formula, system, method, remark, Zr 3d5/2 XPS peak position on a binding-energy scale zeroed at the adsorbate-free surface's vacuum level and calibrated with one measured line [eV]
hydroxylated (-111) surface of monoclinic ZrO2 with 4.5 bridging OH groups per nm², "surface Zr atom (bonded to 6 O, and to Cl of the adsorbate; 1.6 Å below the adsorbate-free surface's top heavy atom; one of 2 alike) beside intact adsorbed HfCl4, areal coverage of 0.75 per square nanometer", HSE06 ΔSCF on r2SCAN+rVV10 geometries, "its lab check passed, but had no case like this; its calibration, in a metal, may not carry over; a bond of the surface opens; less sure for a transition metal in a compound", 186.26